HSE06 on r²SCAN geometries run on a-InZnO (In:Zn = 1:1), O atom (bonded to 2 In and 1 Zn; 2.89 Å from the defect) at an O vacancy holding two H (charge +2; as one H on metal and a hydroxyl; the missing O was bonded to 3 In; nearest metals In at 1.9 Å, In at 2.3 Å, In at 2.7 Å, Zn at 3.3 Å and Zn at 3.4 Å) (remark: such values missed their lab check; a learned potential made the glass; includes a lasting rearrangement of the glass) finished: oxygen-17 quadrupolar coupling C_Q = 5.19 MHz
HSE06 on r²SCAN geometries run on amorphous InGaZnO_x (In/Ga/Zn molar ratio 3/2/1), O atom (neighbours Ga at 1.89 Å (which has 4 O), In at 2.22 Å (6 O), Zn at 2.25 Å (5 O), In at 2.46 Å (6 O), In at 2.54 Å (4 O); 3.01 Å from the defect) at an O vacancy (charge 0; the missing O was bonded to 1 In, 1 Ga and 1 Zn; nearest metals In at 1.8 Å, Ga at 2.5 Å, Zn at 2.6 Å, Zn at 2.7 Å and In at 3.3 Å) (remark: such values missed their lab check; a learned potential made the glass; it may ionize in a larger cell) finished: oxygen-17 quadrupolar coupling C_Q = 3.81 MHz, ηQ = 0.24
LAK on r²SCAN geometries run on amorphous InGaZnO_x (In/Ga/Zn molar ratio 3/1/1), O atom (bonded to 1 In, 2 Ga and 1 Zn; to 1 In, 1 Ga and 1 Zn without the defect; 3.15 Å from the defect) at interstitial H (charge -1; as H on metal; nearest metals Zn at 1.6 Å, Ga at 1.8 Å, In at 3.1 Å, In at 3.3 Å and In at 3.3 Å) (remark: such values missed their lab check; a learned potential made the glass; usually not the lowest form at this charge) finished: oxygen-17 quadrupolar coupling C_Q = -1.47 MHz
r2SCAN run on amorphous InGaZnO4, O atom (bonded to 2 In and 1 Ga; 2.26 Å from the defect) at an O vacancy holding one H (charge -1; as H on metal; the missing O was bonded to 3 In; nearest metals In at 1.7 Å, In at 1.8 Å, In at 2.2 Å, Zn at 3.1 Å and In at 3.2 Å) (remark: such values missed their lab check; a learned potential made the glass; it may ionize in a larger cell; metals trap two of the electrons, and in HSE06 such forms are almost never as stable as charge +1) finished: oxygen-17 quadrupolar coupling C_Q = 6.64 MHz, ηQ = 0.48
LAK on r²SCAN geometries run on a-GaZnO (Ga:Zn = 1:2), O atom (bonded to 1 Ga and 3 Zn; 2.83 Å from the defect) at interstitial H (charge -1; as H on metal; nearest metals Zn at 1.6 Å, Zn at 1.6 Å, Ga at 3.0 Å, Zn at 3.5 Å and Zn at 3.6 Å) (remark: such values missed their lab check; a learned potential made the glass; usually not the lowest form at this charge; includes a lasting rearrangement of the glass) finished: oxygen-17 quadrupolar coupling C_Q = 3.00 MHz
r2SCAN run on a-InZnO (In:Zn = 5:1), O atom (bonded to 1 In and 2 Zn at 1.87 to 2.03 Å), defect-free, quenched sample 6 (remark: such values missed their lab check; a learned potential made the glass) finished: oxygen-17 quadrupolar coupling C_Q = 4.11 MHz, ηQ = 0.09
r2SCAN run on a-InGaO (In:Ga = 1:2), O atom (bonded to 3 Ga; to 1 In and 2 Ga without the defect; 2.62 Å from the defect) at interstitial H (charge -1; as a hydroxyl; nearest metals Ga at 2.4 Å, Ga at 2.6 Å, In at 2.7 Å, Ga at 2.9 Å and In at 2.9 Å) (remark: such values missed their lab check; a learned potential made the glass; metals trap two of the electrons, and in HSE06 such forms are almost never as stable as charge +1; includes a lasting rearrangement of the glass) finished: oxygen-17 quadrupolar coupling C_Q = 4.34 MHz, ηQ = 0.81
HSE06 on r²SCAN geometries run on amorphous In-Ga-Zn oxide (In:Ga:Zn = 10:1:1), O atom (bonded to 4 In at 2.07 to 2.24 Å), defect-free, quenched sample 7 (remark: such values missed their lab check; a learned potential made the glass) finished: oxygen-17 quadrupolar coupling C_Q = 2.26 MHz